Computed values

Q: What does G0W0@ωB97X-D3(BJ)//ωB97X-D3(BJ) give for gaseous MoCl2I (name: dichloroiodomolybdenum) (remark: not checked against measurements)?
A: The binding energy of occupied level 7, counted from the highest, with levels of like energy grouped is 11.7 eV, the binding energy of occupied level 8, counted from the highest, with levels of like energy grouped is 12.2 eV, the binding energy of occupied level 9, counted from the highest, with levels of like energy grouped is 12.7 eV, the binding energy of occupied level 10, counted from the highest, with levels of like energy grouped is 12.8 eV, the binding energy of occupied level 11, counted from the highest, with levels of like energy grouped is 13.0 eV and the binding energy of occupied level 12, counted from the highest, with levels of like energy grouped is 13.3 eV.

Q: What does ωB97M-V//ωB97X-D3(BJ) give for gaseous YCl2(NiPr2) (name: dichloro(diisopropylamido)yttrium)?
A: The energy of the relaxed cation relative to the cation at the neutral geometry is -0.44 eV.

Task: estimate the PBEsol ΔSCF on r2SCAN+rVV10 geometries result for a C atom (in C5HF6O2; bonded to O and 2 C; one of 2 alike) of reacted hexafluoroacetylacetone (enol) (split into C5HF6O2 (on Ti) and H (on O)) on clean (101)-oriented anatase-type TiO2 surface (adsorption density 0.86 nm⁻²) (remark: not checked against measurements; other products may be lower; less sure, as electrons probably drifted into a level that the hole pulls down).
Answer: core-level C 1s binding-energy shift (relative to C bonded to O and 2 C in gaseous Hhfac, a mean over 2 such atoms) -1.54 eV

Q: What does LAK on r2SCAN+rVV10 geometries give for WS2 (2H polytype, P63/mmc) containing 7.7×10²⁰ Ti atoms per cm³ on 4.17% of its W lattice sites (layered bulk, neutral dopants in a periodic supercell, undoped r2SCAN+rVV10 lattice parameters, without SOC) (remark: not checked against measurements; its carriers just fill a band of the ordered array, and might be free in a random alloy)?
A: The dopant-induced VB edge shift (host-core reference) is 0.171 eV, the Bloch spectral weight of the VB edge is 89 %, the percentage contribution of titanium to the valence band maximum (VBM) is 5.7 %, the doping-induced conduction band edge shift (aligned at the host cores) is 0.061 eV, the retained spectral weight at the conduction band minimum (CBM) is 96 % and the proportion of the CBM wavefunction residing on Ti is 0.9 %.

Q: What does harmonic transition-state theory on optB88-vdW//rev-vdW-DF2 give for the reaction MoCp2Cl2* → Mo(cyclo[CCHCHCHCH])CpCl2* + H* on Mo(110) precovered with 11.4 O per nm² (A = 1.75 nm²) (remark: the same calculation in rev-vdW-DF2 missed its lab check on clean surfaces' barriers; the layer has a lower arrangement that the search missed; the layer rearranges into a higher form than its reference, and a lower one may exist; may be too fast, as any rise to the separated fragments isn't counted)?
A: The log10 k_fwd (s⁻¹) at 200 °C is -2.5, the log10 k_fwd (s⁻¹) at 300 °C is 0.1 and the log10 k_fwd (s⁻¹) at 400 °C is 2.0.

Task: estimate the transition-state theory on r2SCAN+rVV10 result for an isolated Fe adatom at the B-type step (triangular microfacet) on Au(111) (remark: this method missed its lab check on barriers).
Answer: Γ_hop per path for step descent at 25 °C 30000 s⁻¹, Γ_hop per path for step descent at 100 °C 1.2e+06 s⁻¹, Γ_hop per path for step descent at 250 °C 8.5e+07 s⁻¹ and Γ_hop per path for step descent at 400 °C 8.9e+08 s⁻¹

Task: estimate the RPBE ΔSCF on r2SCAN+rVV10 geometries result for a surface N atom (bonded to 3 Ti, and to Ta of the adsorbate; 0.2 Å above the adsorbate-free surface's top heavy atom) beside the adsorbed product of the step N-H* + Ta(NMe2)5 → N-Ta(NMe2)4* + HNMe2 on NH/TiN(111) (1 ML, bulk-continuation N sites) (adsorption density 1.08 nm⁻²) (remark: its lab check passed, but had no case like this; an idealized termination; the product may have lower forms).
Answer: N 1s binding energy (referenced to the Fermi level, calibrated to one measured line) 396.43 eV and N 1s core-level shift with respect to the substrate line -0.79 eV

Q: What does RPBE ΔSCF on r2SCAN+rVV10 geometries give for a Cl atom (bonded to Ta, and to Si of the surface; one of 2 alike) of intact adsorbed TaCl5 on uncovered (111) face of CoSi2 with a terminal silicon–cobalt–silicon trilayer (adsorption density 0.91 nm⁻²) (remark: not checked against measurements; at best metastable, as a reacted form is lower)?
A: The ΔEB(Cl 2p3/2) + Φ(adsorbate-free surface), relative to the average over 5 Cl bonded to Ta in gaseous TaCl5 is -1.85 eV.